Computed values

With r²SCAN, we obtain for MnFeCo3Ni3 in Cccm (-1% biaxial strain in the (001) plane) a longest distance from Fe to its first shell of neighbours of 2.524 Å and a strain normal to the (001) plane of 1.419 %.
With r²SCAN, we obtain for La2Pt3Pd4 in Fmmm, #69 a volume of 18.9 Å³/atom.
With LDA, we obtain for Pb2Mn2STe3 in C2/m, #12 (remark: not the ground state; doubtful: it includes the strain energy of another functional's geometry) an energy of formation of -0.02 eV/atom.
Calculations on SrFeSb2O6 in R3, #146 with PBEsol+SOC yield a largest spin moment on one atom of 3.643 μB and a largest orbital moment on one atom, in size of 0.041 μB.
Calculations on C5H8F4N2O in C2/c, #15 ((001) in-plane biaxial strain of -0.75%) with r2SCAN+D3(BJ) (remark: doubtful) yield a hole mass (harmonic mean over directions) of 7.939 m_e.
Calculations on PdTa2O6 in Cmmm, #65 with LAK yield a density of states within about 0.4 eV of the Fermi level of 0.413 states/eV per atom.
With r²SCAN, we obtain for Cu4Ag2PdIn3Sn2 in Pm, #6 (+3% [001] uniaxial strain) a density of states within about 0.4 eV of the Fermi level of 0.339 states/eV per atom and a uniaxial stress, positive in tension of 1.888 GPa.
With PBEsol, we obtain for Cs2CuBrCl6 in I4/mmm, #139 a lowest optical phonon at the zone centre (negative if imaginary) of 34.62 cm⁻¹.